Calculated properties

When acetylacetone (enol) adsorbed on methylated amorphous SiO2 (a model of SiOCH), with 2.8 Si-CH3 and 1.4 OH per nm² (1.45 nm² cell) is calculated with transition-state theory on ωB97M-V//r²SCAN+rVV10 (remark: not checked against measurements; one patch of a glass that a learned potential made; the slab may have a lower form), the Arrhenius activation energy for molecular desorption (250 °C) is 0.76 eV, the log10 of the molecular desorption rate constant in s⁻¹ at 150 °C is 8.5, the log10 of the molecular desorption rate constant in s⁻¹ at 250 °C is 10.2, the log10 of the molecular desorption rate constant in s⁻¹ at 350 °C is 11.4 and the log10 of the molecular desorption rate constant in s⁻¹ at 450 °C is 12.2.